crystal & symmetry & system & functional & remark & highest phonon wavenumber at q = 0 (without LO–TO splitting) [cm⁻¹] \\
\hline
IrMoWO₉ & P4mm & - & PET-OMAD-S (machine-learned potential) & without LO-TO splitting & 891 \\
zirconium(IV) selenide & - & isolated sheet, uniaxial strain ε_yy = +1.5%, y in-plane and ⊥ shortest lattice vector & PBEsol & without LO-TO splitting & 254 \\
VTa₂P₃ & P6̄ & - & PET-OMat-S (machine-learned potential) & without LO-TO splitting & 409 \\
ordered AlAs₀.₅Sb₀.₅ & R3m & -1.5% isotropic strain within the (0001) plane & MACE-MPA-0 (machine-learned potential) & without LO-TO splitting & 340 \\